Simulation summary

Calculations on NaCl-type ZnO with 4.17% Na and 4.17% Ga substitution on the cation sublattice (unstressed, disorder represented by a single Zn44Na2Ga2O48 quasirandom cell) with r²SCAN+rVV10 (remark: this method missed its lab check) yield an energy relative to the wurtzite phase of 121.5 meV per formula unit. With LDA, we obtain for layered hexagonal (held flat) Zn0.67Mg0.33O with Sc on 4.17% of the cation sites and compensating vacancies on 2.08% of the cation sites (stress-free, one quasi-random Zn29Mg16Sc2O48 cell) (remark: not checked against measurements) an energy relative to the wurtzite phase of 16.7 meV per formula unit.